DFT results

We ran HSE06+D3 on orthorhombic Al$_3$InSb$_4$ [Pmn2$_1$, No. 31] and found that its calculated least direct gap is 1.51 eV, its calculated band gap with spin-orbit coupling is 1.19 eV, its density is 4.84 g/cm³ and its energy above competing phases is 9 meV/atom.
We ran DFT-PBEsol on rhombohedral In$_4$MgTe$_4$ [R$\bar{3}$m, No. 166] and found that its net magnetic moment is 0.0 μB per atom.
When C54 niobium disilicide [Fddd, No. 70] is calculated with DFT-r2SCAN, the formation energy is -0.5 eV per atom. When NbSi2 (P6222) is measured, the formation enthalpy is -32.1 kcal/mol (298 K).
When trigonal Ag$_4$Au$_7$Pd [P$\bar{3}$m1, No. 164] is calculated with DFT-r2SCAN, the shear modulus is 29 GPa and the Young's modulus is 80 GPa.
When a (010) slab of orthorhombic InTe$_3$ [Cmcm, No. 63] is calculated with r2SCAN+rVV10, the surface energy is 0.2 J/m².
We ran DFT-HSE06 on tetragonal diindium pentatelluride [I4/m, No. 87] and found that its calculated least direct gap is 1.58 eV and its calculated band gap with spin-orbit coupling is 1.46 eV.
We ran DFT-r2SCAN on ThMg35B72 [P6/mmm] and found that its formation energy is -0.2 eV per atom.
We ran DFT-r2SCAN on tetragonal Ge$_2$Re$_4$Zr [P4$_2$/mnm, No. 136] and found that its volume is 16 Å³ per atom.
When a Li-for-Mg substitution (LiMg) in hexagonal I$_8$Mg$_3$Os [P6$_3$mc, No. 186] is calculated with the study of a defect (r2SCAN+rVV10, along one configuration coordinate), the room-temperature width of the acceptor's emission band is 0.18 eV.
We ran DFT-HSE06 on Tl3InTiGeO10 [P21/m] and found that its volume is 13 Å³ per atom.
We ran DFT-r2SCAN on hexagonal HN$_{14}$Ta$_{14}$ [P$\bar{6}$, No. 174] and found that its net magnetic moment is 0.0 μB per atom.
We ran DFT-r2SCAN on orthorhombic GeO$_4$Si [C222$_1$, No. 20] and found that its formation energy is -2.4 eV per atom.
We ran RPBE on a (3$\bar{2}$$\bar{1}$2) slab of rhombohedral MgN$_7$Sc$_6$ [R$\bar{3}$, No. 148] (slab: large) and found that its adsorption energy of H by RPBE is -1.54 eV, its adsorption energy of Cl by RPBE is -0.13 eV and its adsorption energy of H less that of Cl by RPBE is -1.40 eV.
We ran DFT-r2SCAN on tetragonal GeN$_4$TiZn$_2$ [I$\bar{4}$, No. 82] and found that its electronic permittivity by r2SCAN is 6.52.
We ran DFT-HSE06 on AgCu3O4 [P2/m] and found that its calculated band gap is 1.4 eV.
When tetragonal Mg$_3$SSe$_2$ [I$\bar{4}$m2, No. 119] is calculated with DD-r2SCANH with spin-orbit coupling, the excess of the least direct gap over the band gap by DD-r2SCANH is 0.00 eV.